Ti6CuAl5 (space group Cmmm), neutral Ti-on-Al antisite (site 2 of 3), 36-atom cell, from the pure elements | r2SCAN | defect formation energy 1.33 eV